AgAlTe2 (space group P-3m1) (+3% biaxial strain in the (0001) plane) was studied in PET-OMat-S (machine-learned potential) (remark: without LO-TO splitting), where its top zone-centre optical mode equals 255 cm⁻¹. Within MACE-MPA-0 (machine-learned potential), Hg$_5$MnSe$_2$Te$_4$ (space group Cm) (remark: without LO-TO splitting) is found to have a top zone-centre optical mode of 185 cm⁻¹. Within r2SCAN+rVV10, gray As (space group R-3m) (remark: without LO-TO splitting) is found to have a top zone-centre optical mode of 261 cm⁻¹. Measurements on it find a highest zone-centre phonon of 257 cm⁻¹ (A7, A1g mode, approximate, Raman spectroscopy). Within PET-OMAD-S+D3(BJ) (machine-learned potential), MgZn2S3 (space group P3m1) (+1% biaxial strain in the (0001) plane) (remark: without LO-TO splitting) is found to have a top zone-centre optical mode of 387 cm⁻¹. ordered Ge$_{0.5}$Si$_{0.5}$O$_2$ (space group Cmmm) (at the lattice parameters of SnSiO$_4$) was studied in r²SCAN (remark: without LO-TO splitting), where its top zone-centre optical mode equals 741 cm⁻¹. Within SevenNet-l3i5 (machine-learned potential), a sheet of WSe2 (remark: without LO-TO splitting) is found to have a top zone-centre optical mode of 293 cm⁻¹. Within MACE-MPA-0 (machine-learned potential), Cu$_3$MnSb$_2$ (copper manganese antimonide) (space group P4mm) (remark: without LO-TO splitting) is found to have a top zone-centre optical mode of 175 cm⁻¹. Within PET-OMAD-S (machine-learned potential), MgRuAs$_2$ (magnesium ruthenium arsenide) (space group R3m) (remark: without LO-TO splitting) is found to have a top zone-centre optical mode of 310 cm⁻¹. Ga4TeSe2S (space group P3m1) (-4.5% biaxial strain in the (0001) plane) was studied in PET-MAD-S 1.6+D3(BJ) (machine-learned potential) (remark: without LO-TO splitting), where its top zone-centre optical mode equals 355 cm⁻¹. Within MACE-MPA-0 (machine-learned potential), ordered GaP$_{0.5}$As$_{0.5}$ (space group Pmn2$_1$) (remark: without LO-TO splitting) is found to have a top zone-centre optical mode of 343 cm⁻¹. Within CHGNet 0.3.0 (machine-learned potential), cubic perovskite CsPbBr$_3$ (sheared by +3.6% between the [001] and [110] axes) (remark: without LO-TO splitting) is found to have a top zone-centre optical mode of 95 cm⁻¹. B2 RuAl was studied in r²SCAN (remark: without LO-TO splitting), where its top zone-centre optical mode equals 325 cm⁻¹.